First-principles data

1. hexagonal Ta4InC2As (space group P-6m2): r²SCAN+SOC average volume per atom 15 Å3/atom
2. orthorhombic CaAgSb (space group Pnma): MVS computed minimum vertical band gap 0.959 eV